| Formula | Case | Theory | Remark | Result |
|---|---|---|---|---|
| wurtzite BeO doped with 4.17% Zn on the cation sites | zero pressure, one Be46Zn2O48 SQS, single-domain state | DFT (PBEsol) | not checked against measurements | C11 416 GPa; C12 126 GPa; C13 95 GPa; C33 453 GPa; C44 129 GPa |
| polar orthorhombic (Pca21) Hf0.5Zr0.5O2 with Y on 6.25% of the cation sites, Ga on 6.25% of the cation sites and compensating vacancies on 3.12% of the O sites | stress-free, one quasi-random Hf14Zr14Y2Ga2O62 cell, single domain, axis 1 the long one and 3 along the polarization as counted from fluorite | DFT-LDA | not checked against measurements | C11 345 GPa; C22 362 GPa; C33 381 GPa; C23 137 GPa; C13 119 GPa; C12 160 GPa |
| wurtzite AlN with Ca on 4.17% of the cation sites and O on 4.17% of the anion sites | stress-free, one quasi-random Al46Ca2N46O2 cell, single domain | r2SCAN meta-GGA | not checked against measurements | C11 378 GPa; C12 137 GPa; C13 108 GPa; C33 348 GPa; C44 114 GPa |
| polar orthorhombic (Pca21) Hf0.5Zr0.5O2 with Gd on 6.25% of the cation sites and F on 3.12% of the anion sites | zero external stress, one Hf15Zr15Gd2O62F2 SQS supercell, one domain, index 1 for the long axis and 3 for the polar axis, pointing along P relative to fluorite | DFT (PBEsol) | not checked against measurements | C11 361 GPa; C22 373 GPa; C33 364 GPa; C23 127 GPa; C13 113 GPa; C12 145 GPa |